First-principles data

| Compound | System | Method | Remark | Result |
|---|---|---|---|---|
| oxygen-vacancy–nitrogen complex near the interface of an amorphous Al2O3 film on amorphous InGa3Zn2O8 | 0.4 Å into the a-Al2O3 from interface 2 | r²SCAN | one site in one model; includes a wider rearrangement of the stack; a lower structure may be missing; the defect moves or rebonds away from this site; an unsure charge correction; not checked against measurements | energy required to remove the N atom to a free atom, with the Fermi level at the VBM of amorphous InGa3Zn2O8 6.04 eV |
| near-interface O vacancy with N incorporated in an amorphous Al2O3/bixbyite In2O3(001) stack | 1.2 Å into the a-Al2O3 from interface 1 | HSE | one site in one model; a lower structure may be missing; includes a wider rearrangement of the stack; not checked against measurements | binding energy relative to an isolated N atom with the Fermi level at midgap of bixbyite In2O3 (positive = bound) 2.59 eV |